DFT results

We ran transition-state theory on optB88-vdW//r2SCAN+rVV10 (no better than guessing on published processes) on the initial uptake of MoOF4 with no inhibitor on clean C54-type TiSi2(001) in comparison with amorphous SiO2 at a surface OH concentration of 4.1 per nm² (precursor supplied at 10 Pa) (remark: r2SCAN+rVV10 missed its lab check on sticking probabilities; first steps on ideal surfaces, not a film's selectivity; one patch of a glass that a learned potential made; the slab has a lower form; this approach missed its lab check on selectivity; uptake on TiSi2(001) may be too high) and found that its decimal log of the ratio of uptake rates on TiSi2(001) and on SiO2 at 250 °C is 0.1, its decimal log of the ratio of uptake rates on TiSi2(001) and on SiO2 at 400 °C is 0.8 and its decimal log of the ratio of uptake rates on TiSi2(001) and on SiO2 at 550 °C is 1.5.